Computed values

When YGaN2 (P-4m2) (+0.75% biaxial strain in the (110) plane) is calculated with GGA-PBEsol, the out-of-plane strain normal to (110) is -1.108 %. When tetragonal ordered Ge₀.₂₅Si₀.₇₅ (P4̄m2) (biaxially strained by +2.4% in the (110) plane) is calculated with r²SCAN, the out-of-plane strain normal to (110) is -1.734 %. When tetragonal TiSiC₂ (P4̄m2) (biaxially strained by +2% in the (110) plane) is calculated with GGA-PBEsol, the out-of-plane strain normal to (110) is -3.012 %.